{"compound": "Ca4GeTe5", "space_group": "I4", "method": "v2-sregTM", "remark": "doubtful", "electron effective mass m* [m_e]": 0.40}